Calculated properties

When a neutral vacancy on the molybdenum sublattice (V_Mo) in MoTi (Pm-3m) (32-atom supercell, Mo-rich conditions) is calculated with DFT-PBEsol, the E_f is 2.05 eV.

We ran DFT-PBE on HgZn4Se4Te (Imm2) and found that its volume is 26.1 Å^3/atom.

When Ir2Co3 (Immm) is calculated with CHGNet 0.3.0 (machine-learned potential), the volume is 12.3 Å^3/atom.

When Ga2AlAs3 (P3m1) is calculated with DFT-PBE, the volume is 23.8 Å^3/atom.

When a thin (100)-oriented layer of LiAl3 (around 10 Å in thickness) is calculated with DFT-r2SCAN, the work function Φ is 4.11 eV.

When a neutral vacancy on the zinc sublattice (V_Zn) in ordered ZnS0.5Se0.5 (P-4m2) (in-plane strain: -0.8% biaxial, plane: (001), cell size: 32 atoms, μi = μi(pure element)) is calculated with DFT (LDA) (remark: doubtful: it includes the strain energy of another functional's geometry), the E_f is 3.64 eV.

When Ti5NbC3N3 (Cm) is calculated with DFT-r2SCAN, the lattice parameter along the a axis is 10.13 Å, the lattice constant b is 3.049 Å, the lattice constant c is 8.646 Å and the β (conventional cell) is 115.3 °.

We ran PW91 on TaNbC2 (P4/mmm) and found that its DOS near EF (about ±0.2 eV) is 0.334 states/eV per atom and its Fermi-surface average of vF is 8.605 10⁵ m/s.

When ordered Si0.5Sn0.5 (Cm) is calculated with AM05, the DOS near EF (about ±0.2 eV) is 0.061 states/eV per atom.

When WRuO4 (Cmmm) is calculated with DFT-PBEsol, the DOS near EF (about ±0.2 eV) is 0.473 states/eV per atom, the modulus of rigidity (Hill average) is 114.1 GPa and the E_VRH is 301.6 GPa.

We ran DFT-PBEsol on a (001) slab of YNbO4 (yttrium niobate) (P2/c) (film thickness 5.3 Å) and found that its E_vac − E_VBM is 7.27 eV.

When a bismuth atom occupying a cadmium lattice site (Bi_Cd) (next to 1 S and 3 Se) in ordered CdS0.5Se0.5 (R3m) (biaxial ε∥ = -3% in (0001) ({111} in cubic indices), 1/14 substitution) is calculated with DFT-PBEsol, the substitution energy E_sub is 2.17 eV.

When MoAl5 (P6_322) is calculated with optB88-vdW, the DOS near EF (about ±0.4 eV) is 0.199 states/eV per atom.

When rock-salt sodium hydride is calculated with PBEsol+D3, the isotropic aggregate VP is 5.840 km/s, the polycrystalline transverse sound velocity is 3.746 km/s and the θD^el is 517.5 K.

When a neutral Ga vacancy in InGaAl2N4 (P-42m) (32-atom cell) is calculated with DFT-PBE, the net spin magnetic moment per cell is 3 Bohr magnetons and the largest single-site spin moment (m_max) is 0.405 Bohr magnetons.

When Zr2Mo2C3Si (P63mc) is calculated with DFT-PBE, the DOS near EF (about ±0.4 eV) is 0.384 states/eV per atom.